CuAsS$_{2}$ [Pnma] was studied in r²SCAN+SOC (remark: The undoped crystal's own electrons and holes change the coefficient by 10 μV/K or more up to 10¹⁹ per cm³ at 600 K and up to 10²⁰ at 900 K, and the second set's often at heavier doping and lower temperature too. Those values, of which some even have their sign reversed, hang on the gap, and on giving electrons and holes the same relaxation time. r2SCAN usually makes a gap too narrow. HSE06 gives these bands a gap of 1.15 eV), where its thermopower of the undoped material at 300 K assuming DOS-proportional scattering equals -159 μV/K, its thermopower of the undoped material at 600 K assuming DOS-proportional scattering equals -245 μV/K and its thermopower of the undoped material at 900 K assuming DOS-proportional scattering equals -283 μV/K.
Within r2SCAN, BaLa2In2S7 [Pbam] is found to have a conduction-band Fröhlich electron–phonon coupling constant of 1.36, an electron polaron binding energy of 38 meV, a m*$_{pol}$ (electron) of 0.34 mₑ, a Fröhlich polaron coupling constant for holes of 2.23, a binding energy of the hole polaron of 64 meV and a polaron mass for holes of 1.1 mₑ.
ZrTi$_{2}$Ni$_{9}$ [R-3m] was studied in HSE06+SOC, where its number density of carriers of each sign without doping at 300 K equals 1e+21 cm^-3, its number density of carriers of each sign without doping at 600 K equals 1.1e+21 cm^-3 and its number density of carriers of each sign without doping at 900 K equals 1.2e+21 cm^-3.
Within r2SCAN, Y$_{2}$CoIr$_{3}$ [R-3m] is found to have a bandgap calculated with spin–orbit coupling (SOC) of 0.00 eV.
defect chalcopyrite HgIn$_{2}$Se$_{4}$ was studied in r²SCAN+rVV10 and r²SCAN (remark: signs depend on the cell's orientation), where its d14 coefficient equals 13.2 pC/N, its d15 coefficient equals -2.3 pC/N, its d31 coefficient equals -1.4 pC/N and its d36 coefficient equals 14.6 pC/N.
SrSeO$_{4}$ [Cmcm] was studied in r2SCAN, where its Sr-projected mean phonon frequency equals 133 cm⁻¹, its Se-projected mean phonon frequency equals 339 cm⁻¹ and its O-projected mean phonon frequency equals 435 cm⁻¹.
Within r²SCAN+SOC, electrons in CoAs$_{2}$ [P2$_{1}$/c] (remark: The undoped crystal's own electrons and holes change the coefficient by 10 μV/K or more up to 10¹⁸ per cm³ at 300 K, up to 10²⁰ at 600 K and up to 10²⁰ at 900 K, and the second set's often at heavier doping and lower temperature too. Those values hang on the gap, and on giving electrons and holes the same relaxation time. r2SCAN usually makes a gap too narrow. HSE06 gives these bands a gap of 0.28 eV) is found to have a largest ratio of power factor to scattering time at 300 K of 38 ×10¹⁰ W/(m K² s), a largest ratio of power factor to scattering time at 600 K of 85 ×10¹⁰ W/(m K² s) and a largest ratio of power factor to scattering time at 900 K of 110 ×10¹⁰ W/(m K² s).
Within r²SCAN+rVV10, PdSe$_{2}$Br$_{6}$ [P-1] is found to have a specific heat at constant volume at 298 K of 0.290 J/(g K).
Cu$_{3}$POSe$_{3}$ [Cm] was studied in r2SCAN, where its stiffness coefficient c$_{11}$ equals 73.9 GPa, its stiffness coefficient c$_{12}$ equals 32.2 GPa, its stiffness coefficient c$_{13}$ equals 35.9 GPa, its stiffness coefficient c$_{22}$ equals 119 GPa, its stiffness coefficient c$_{23}$ equals 45.1 GPa and its stiffness coefficient c$_{33}$ equals 73.9 GPa.
Gd$_{2}$IrO$_{6}$ [P2$_{1}$2$_{1}$2$_{1}$] was studied in r2SCAN, where its cell volume per atom equals 13.4 Å³ per atom.
Holes in Li2TaNbO6 [P4mm] was studied in HSE06+SOC, where its thermopower at 600 K for a doping level of 1e+18 cm⁻³ equals 780 μV/K, its thermopower at 600 K for a doping level of 1e+19 cm⁻³ equals 582 μV/K, its thermopower at 600 K for a doping level of 1e+20 cm⁻³ equals 383 μV/K and its thermopower at 600 K for a doping level of 1e+21 cm⁻³ equals 186 μV/K.
Within HSE06+SOC, Ag$_{2}$Sc$_{2}$HfS$_{6}$ [P-31m] is found to have an undoped conductivity σ divided by scattering time τ at 900 K of 0.00017 ×10¹⁸ per Ω m s.
Within r2SCAN, InAl$_{4}$S$_{7}$ [Pmn2$_{1}$] is found to have a specific heat at constant volume at 298 K of 0.570 J/(g K).
Within r2SCAN, Ga$_{3}$O$_{3}$(PO$_{4}$) [R3m] (calculated at 300 K) is found to have a 50% quantile of the κ$_{L}$-weighted phonon frequency distribution for a 100 nm grain size of 87 cm⁻¹ and a 90% quantile of the κ$_{L}$-weighted phonon frequency distribution for a 100 nm grain size of 230 cm⁻¹.
Within r2SCAN, orthorhombic CaPbO$_{3}$ (remark: has imaginary modes) is found to have an electronic dielectric constant of 5.42, a refraction index of 2.33, a refractive index anisotropy (Δn) of 0.045, a below-gap reflectance of 0.159, an electronic contribution to the polarizability of 9.73 Å³ per formula unit and a maximum polar-mode LO frequency ω$_{LO}$ of 623 cm⁻¹.
Holes in C$_{6}$H$_{3}$CsN$_{2}$O$_{6}$ [P-1] was studied in HSE06+SOC (remark: The holes are so heavy that they may hop rather than move in bands, which the calculation assumes), where its largest ratio of power factor to scattering time at 300 K equals 5.0 ×10¹⁰ W/(m K² s), its largest ratio of power factor to scattering time at 600 K equals 5.4 ×10¹⁰ W/(m K² s) and its largest ratio of power factor to scattering time at 900 K equals 5.4 ×10¹⁰ W/(m K² s).
Within r2SCAN, BaAg$_{2}$SiS$_{4}$ [I222] is found to have a refractive index n$_{a}$ (E ∥ a) of 2.440, a refractive index for polarisation parallel to the b-axis of 2.397 and a refractive index n$_{c}$ (E ∥ c) of 2.274.
monoclinic As2Se3 [P21/c] was studied in r²SCAN+SOC, where its undoped conductivity σ divided by scattering time τ at 900 K equals 0.0013 ×10¹⁸ per Ω m s.
CoAs2O6 [P-31m] (at 300 K) was studied in r²SCAN+U, where its lattice thermal conductivity equals 20 W/(m K), its κ$_{L}$ (isotopically pure) equals 20 W/(m K), its lattice thermal conductivity of a polycrystal with 100 nm grains equals 12 W/(m K), its phononic thermal diffusivity equals 7.0 mm²/s, its ρc_v equals 2.85 MJ/(m³ K) and its C$_{v}$-weighted anharmonic phonon linewidth as % of frequency equals 0.87.
The Fe 2p core level of La$_{4}$FeBi$_{2}$ [I4/mmm] (reference: LaFePO, in space group 129) was studied in r2SCAN, where its core-electron binding energy (CEBE) measured from the Fermi level equals 706.60 eV, its shift in binding energy equals -0.20 eV, its initial-state component of the XPS chemical shift equals -0.37 eV and its BE shift due to core-hole screening equals 0.18 eV.
Within r²SCAN+SOC, La$_{2}$AuP$_{2}$O [C2/m] (remark: The undoped crystal's own electrons and holes change the coefficient by 10 μV/K or more up to 10¹⁹ per cm³ at 300 K, up to 10²⁰ at 600 K and up to 10²⁰ at 900 K, and the second set's often at heavier doping and lower temperature too. Those values, of which some even have their sign reversed, hang on the gap, and on giving electrons and holes the same relaxation time. r2SCAN usually makes a gap too narrow. HSE06 gives these bands a gap of 0.18 eV) is found to have a S (undoped, 300 K) of -54 μV/K, a S (undoped, 600 K) of -31 μV/K and a S (undoped, 900 K) of -16 μV/K.
SrNiO$_{3}$ [P6$_{3}$mc] was studied in r²SCAN+U, where its distance between the nearest nickel and oxygen atoms equals 1.86 Å and its distance between the nearest strontium and oxygen atoms equals 2.68 Å.
Within r2SCAN, KCdZn$_{2}$(BO$_{3}$)$_{2}$F [P-31c] (remark: without LO-TO splitting) is found to have a highest Γ-point phonon frequency of 1244 cm⁻¹.
Within r2SCAN, CuMg(SeO$_{3}$)$_{2}$ [C2/m] is found to have a one-dimensional rms displacement of Cu atoms at 298 K of 0.094 Å, a one-dimensional rms displacement of Mg atoms at 298 K of 0.098 Å, a one-dimensional rms displacement of Se atoms at 298 K of 0.092 Å and a one-dimensional rms displacement of O atoms at 298 K of 0.107 Å.
Within r2SCAN, TiFeRhGa [F-43m] (calculated at 600 K) is found to have a frequency at which the normalised accumulated lattice thermal conductivity reaches 50% of 114 cm⁻¹ and a frequency at which the normalised accumulated lattice thermal conductivity reaches 90% of 222 cm⁻¹.
NH$_{4}$MnAs$_{3}$S$_{6}$ [R3] was studied in r2SCAN, where its formation energy from the elements equals -0.38 eV atom⁻¹.
Co2PdRhO6 [R3] was studied in r²SCAN+U and HSE06 (remark: signs depend on the cell's orientation), where its piezoelectric stress coefficient e$_{11}$ equals -0.31 C/m2, its piezoelectric stress coefficient e$_{14}$ equals -0.11 C/m2, its piezoelectric stress coefficient e$_{15}$ equals -0.27 C/m2, its piezoelectric stress coefficient e$_{22}$ equals -0.09 C/m2, its piezoelectric stress coefficient e$_{31}$ equals -0.26 C/m2 and its piezoelectric stress coefficient e$_{33}$ equals 0.11 C/m2.
Within HSE06+SOC, holes in pyrite-type GeN$_{2}$ is found to have a thermopower at 900 K for a doping level of 1e+18 cm⁻³ of 714 μV/K, a thermopower at 900 K for a doping level of 1e+19 cm⁻³ of 516 μV/K, a thermopower at 900 K for a doping level of 1e+20 cm⁻³ of 319 μV/K and a thermopower at 900 K for a doping level of 1e+21 cm⁻³ of 136 μV/K.
Ba$_{3}$Pt$_{2}$ZrO$_{9}$ [P6$_{3}$/mmc] was studied in r2SCAN, where its frequency of the strongest Raman-active phonon equals 675 cm⁻¹, its percentage share of the strongest Raman line in the spectrum's area equals 32, its scattering efficiency of the strongest Raman line equals 560 ×10⁻⁹ per cm per sr, its summed Raman efficiency ΣS_i (all peaks) equals 1800 ×10⁻⁹ per cm per sr and its average ion-clamped dielectric constant equals 5.16.
Within r²SCAN+rVV10, GeAsP [C2] (calculated at 600 K) is found to have an intragranular κ$_{lat}$ along the a axis (grain size 100 nm) of 1.3 W/(m K), a κ$_{L}$ along b in a single 100 nm grain of 4.7 W/(m K) and a phonon thermal conductivity in the c direction inside one 100 nm grain of 4.5 W/(m K).
Bi4SeS5 [C2/m] was studied in r²SCAN+SOC (remark: The undoped crystal's own electrons and holes change the coefficient by 10 μV/K or more up to 10¹⁸ per cm³ at 300 K, up to 10²⁰ at 600 K and up to 10²⁰ at 900 K, and the second set's often at heavier doping and lower temperature too. Those values, of which some even have their sign reversed, hang on the gap, and on giving electrons and holes the same relaxation time. r2SCAN usually makes a gap too narrow. HSE06 gives these bands a gap of 0.44 eV), where its number density of carriers of each sign without doping at 300 K equals 2.3e+17 cm^-3, its number density of carriers of each sign without doping at 600 K equals 8.3e+18 cm^-3 and its number density of carriers of each sign without doping at 900 K equals 3.9e+19 cm^-3.
BaSr$_{2}$As$_{4}$ [Fdd2] was studied in r²SCAN+rVV10 and r²SCAN, where its frequency of the strongest IR mode equals 153 cm⁻¹, its integrated intensity of the strongest infrared absorption band equals 192 km/mol, its summed IR intensity ΣI_IR equals 1220 km/mol and its maximum polar-mode LO frequency ω$_{LO}$ equals 243 cm⁻¹.